First-principles data

ordered GaP0.5Sb0.5 [P-4m2] | hybrid DFT (HSE06) | calculated band gap 0.9 eV
InGaPSb [P3m1], -1.2% biaxial strain parallel to (0001) | PBE+D3(BJ) (remark: doubtful: so small a gap may close between the k-points) | calculated band gap 0.0 eV